With DFT (r2SCAN), we obtain for Ca3SnF2 [Cmcm] (at 1 GPa) a volume of 22.5 Å³ per atom. Calculations on Ti4FePd3 [P4/mmm] with SevenNet-0 (machine-learned potential) yield a bulk modulus of 158 GPa. Calculations on RuCoNi₂Si₈ (ruthenium cobalt nickel silicide) [R-3m, No. 166] (-1% uniaxial strain along [1-100]) with hybrid DFT (HSE06) yield a density of states within about 0.4 eV of the Fermi level of 0.209 states/eV per atom. Experiment gives InP (F-43m) a shear modulus of 33 GPa and a Young's modulus of 89 GPa. Calculations on rock-salt InP with DFT (r2SCAN) yield a density of states within about 0.2 eV of the Fermi level of 0.504 states/eV per atom, a mean Fermi velocity of 7.079 10⁵ m/s, a shear modulus (Hill average) of 41.51 GPa, a Young's modulus (Hill average) of 107.1 GPa, an elastic constant C11 of 160.6 GPa and an elastic constant C12 of 47.02 GPa. Calculations on AgAs₂CuGa₄Te₄ [C222, No. 21] (at 4 GPa) with hybrid DFT (HSE06) yield a lattice constant a of 5.799 Å, a lattice constant b of 18.06 Å, a lattice constant c of 5.801 Å, a density of 6.071 g/cm³, a mean distance to the nearest neighbour of 2.500 Å and a shortest distance from Ga to its first shell of neighbours of 2.444 Å. With rVV10, we obtain for C₁₄H₄S₁₂ [P-1, No. 2] (+2.4% biaxial strain in the (010) plane, other dimensions held) (remark: doubtful) a hole mass (harmonic mean over directions) of 1.730 m_e. Calculations on HfPdSb (hafnium palladium antimonide) [P-62m, No. 189] (+0.5% biaxial strain in the (0001) plane) with CHGNet 0.3.0 (machine-learned potential) yield a volume of 19.5 Å³ per atom. With DFT (r2SCAN), we obtain for GeMo₃Si₅ [C2, No. 5] a mean distance from the Mo site to its 10 nearest neighbours of 2.633 Å.